Fe2CuNi (P4/mmm), (110) surface, 7.1 Å film by vdW-DF-cx → magnetization M 1.5 μB/atom
TaCo2Cu (P3m1) by PBEsol → magnetization M 0.8 μB/atom
CuZnO₂, (110) thin film, ~8 Å thick ({110} of the parent tetragonal lattice), outermost Cu replaced by Pb by r2SCAN → magnetization M 0.1 μB/atom
CoCuAl, (100) film, about 7 Å thick, with In for the outermost Al by vdW-DF → magnetization M 0.2 μB/atom